First-principles data

Q: What does r2SCAN+rVV10 give for BaTiO3 (perovskite, 8 f.u.) with Ca-for-Ti substitution (×1) and O vacancy (×1) (most stable arrangement identified, P1 cell fully relaxed at 0 GPa) (remark: not checked against measurements; functionals give different space groups)?
A: The largest displacement of Ba from its ideal site is 0.22 Å.